{"formula": "tantalum diboride", "sg": "P6/mmm, hexagonal", "case": "Si diffusion by exchange with a vacancy, on Ta's site, paired with a vacancy of Ta", "xc": "optB86b-vdW on r2SCAN geometries", "remark": "not checked against measurements; the host rearranges differently round the pair and the lone vacancy", "Eb(solute–vacancy), with Eb > 0 for attraction [eV]": 0.65}